* BaNCTeCl in P21/m, -1.2% biaxial strain in the (100) plane: mBJ conduction-band effective mass 1.86 m_e
* delafossite ScCuO2 in R-3m, +2.25% shear strain between [11-20] and [1-100]: DFT-PBE (remark: doubtful) conduction-band effective mass 0.66 m_e